Calculated properties

* short-circuited Ru(0001)/Pca2_1-ZrO2(111)/Ru(0001) heterostructure, 6 cation planes thick, hcp Ru strained to fit the film, abrupt single-domain model, polarization counted from cubic fluorite, with 1/2 O added for each outermost cation at its top interface, polarized toward the top interface: LDA on r2SCAN+rVV10 geometries (remark: not checked against measurements; includes any change in the interface's reconstruction) energy change from the stoichiometric interface (relative to O2 at 0 K, uncorrected) -3.48 eV per O added